Simulation summary

When the gas-phase dissociative electron attachment e⁻ + BH2(NEtMe) → BH(NEtMe) + H⁻ is calculated with r2SCAN-D4//ωB97X-D3(BJ) (remark: not checked against measurements), the reaction threshold energy from thermochemistry at 0 K is 3.61 eV.
We ran scalar-relativistic Hartree-Fock on the Cr–Rb pair (neutral atoms, isolated) (lowest state found, impact parameter b = 0, vs. E_cm) (remark: not checked against measurements) and found that its closest-approach distance at 1000 eV is 0.572 Å and its closest-approach distance at 3000 eV is 0.3932 Å.
We ran r2SCAN-D4//ωB97X-D3(BJ) on gaseous SiFBrI (name: bromofluoroiodosilyl radical) (remark: not checked against measurements) and found that its IE_v is 8.82 eV, its EA (vertical) is 1.88 eV, its adiabatic electron affinity is 2.84 eV and its vertical electron detachment energy of the anion is 3.44 eV.
We ran rev-vdW-DF2//r2SCAN+rVV10 on H2O adsorbed on a full inhibitor layer of (dimethylamino)trimethylsilane (bound by SiMe3(NMe2) + H* → SiC3H9* + C2H7N; 2.5 per nm²) on a-HfO2 (6.7 OH/nm²) (supercell area of 1.19 nm²) (remark: r2SCAN+rVV10 missed its lab check on layers' densities and losses; one patch of a glass that a learned potential made) and found that its adsorption energy for molecular (undissociated) adsorption, negative if favourable is -0.85 eV.